Simulation summary

[PET-OMat-S+D3(BJ) (machine-learned potential)] Bi3AsS2Te4 (space group R3m): ΔHf = -0.20 eV atom⁻¹
[r²SCAN] Hf2NbGe2 (space group P4/mbm): ΔHf = -0.75 eV atom⁻¹